Crystal & Case & Method & Remark & Result \\
\hline
InGaZnO$_{4}$ (amorphous) & O atom (bonded to 2 Ga and 1 Zn; 3.91 Å from the defect) at an O vacancy (charge 0; the missing O was bonded to 2 In and 1 Ga; nearest metals In at 1.4 Å, Ga at 1.7 Å, In at 2.2 Å, Ga at 3.7 Å and Ga at 3.7 Å) & r²SCAN & such values missed their lab check; a learned potential made the glass & ¹⁷O quadrupole coupling constant (C_Q) 5.05 MHz; EFG asymmetry parameter η 0.85 \\
the gas-phase dissociative electron attachment e⁻ + ZrF4(OMe2) → ZrF3(OMe2) + F⁻ & - & ωB97M-V//ωB97X-D3(BJ) & not checked against measurements & thermochemical reaction threshold ΔE(0 K) 3.44 eV \\
gaseous SnCl3I & - & PBE0-D3(BJ) & - & μ 1.37 D; HOMO level -8.59 eV; calculated ΔE$_{HOMO}$-LUMO 5.25 eV; E$_{ZPE}$ 11.2 kJ/mol; standard absolute molar entropy, 298 K 392 J/(mol K); strongest infrared absorption peak, harmonic wavenumber 394 cm^-1 \\
wurtzite AlN with compensating vacancies on 2.08% of the cation sites and compensating vacancies on 2.08% of the N sites & stress-free, Al47N47 cell & r²SCAN+rVV10 & this method missed its lab check & k_t² 7.5 % \\